According to ωB97X-D3(BJ), the gas-phase abstraction TiCpCl3 + SiCl3 → TiCpCl2 + SiCl4 has a Hirshfeld charge on the Ti in the first product of 0.36 e, a Si-Cl distance (new bond in the second product) of 2.02 Å, a Si-Cl Mayer bond order (new bond in the second product) of 1.25 and a Hirshfeld charge on the Si in the second product of 0.34 e.